Calculated properties

Calculations on Al4NP2As (space group P-4m2) with r²SCAN yield an electron effective mass of 0.24 m₀.

Calculations on K$_3$NaS$_4$O$_{10}$ (space group Pm, No. 6) with r2SCAN+D3(BJ) (remark: without LO-TO splitting) yield a highest phonon wavenumber at q = 0 (without LO–TO splitting) of 1198 1/cm.

With PET-MAD-S 1.6 (machine-learned potential), we obtain for CaMg$_2$In$_2$N$_4$ (space group Cm, No. 8) a lowest zone-center optical phonon frequency (negative if imaginary) of 75.75 1/cm.

Calculations on Mg$_2$ScAg (space group F$\bar{4}$3m, No. 216) with vdW-DF3-opt1 yield a calculated band gap of 0.00 eV.

Calculations on ScGaAl2N4 (space group Cmmm) (at 8 GPa) with GGA-PBEsol yield a lowest zone-center optical phonon frequency (negative if imaginary) of 191.8 1/cm, an average lattice thermal conductivity at room temperature of 21.02 W m⁻¹ K⁻¹ and an average lattice thermal conductivity of the isotopically pure crystal at room temperature of 21.17 W m⁻¹ K⁻¹.

Calculations on CsRbLi$_2$ZrSe$_4$ (space group P2, No. 3) with PET-OMAD-S+D3(BJ) (machine-learned potential) (remark: without LO-TO splitting) yield a highest phonon wavenumber at q = 0 (without LO–TO splitting) of 450 1/cm.

Calculations on InAl4P4As (space group R3m) with optB86b-vdW (remark: doubtful: it includes the strain energy of another functional's geometry) yield a ΔE$_f$ of -0.51 eV per atom.

With MACE-MPA-0 (machine-learned potential), we obtain for Pb3Mg3Se5Te (space group P3m1) (on the lattice of Cd3Mg3Se5Te) a lowest zone-center optical phonon frequency (negative if imaginary) of -33.49 1/cm.

With PET-OMAD-S (machine-learned potential), we obtain for CuSnAsTe (space group R3m, No. 160) (remark: without LO-TO splitting) a highest phonon wavenumber at q = 0 (without LO–TO splitting) of 228 1/cm.

With LDA, we obtain for NiCuTe (space group F$\bar{4}$3m, No. 216) a ΔE$_f$ of -0.11 eV per atom.

Calculations on Cd$_2$ScGe (space group P4/mmm, No. 123) with rVV10 yield a density of states within about 0.2 eV of the Fermi energy of 0.410 states/eV per atom.

Calculations on Ge$_5$SSe$_3$Te (space group R3m, No. 160) with r²SCAN yield a lowest zone-center optical phonon frequency (negative if imaginary) of 34.94 1/cm.

Calculations on Rh$_6$CuNiAl$_4$ (space group I4/mmm, No. 139) (ε$_{biax}$ = -0.75% in the (100) plane) with r²SCAN yield a magnetic moment per atom of 0.16 μB/atom.

With r²SCAN, we obtain for Rb$_2$PdF$_5$ (space group P4/mmm, No. 123) a lowest zone-center optical phonon frequency (negative if imaginary) of 57.46 1/cm.

With HSE06, we obtain for L12 ZrRh$_3$ (ε$_{biax}$ = +3.6% in the (111) plane) a calculated band gap of 0.00 eV.

Calculations on MgZn$_2$SeTe$_2$ (space group P3m1, No. 156) (under uniaxial strain of +1.2% in the [0001] direction) with SCAN0 yield a calculated band gap of 2.30 eV.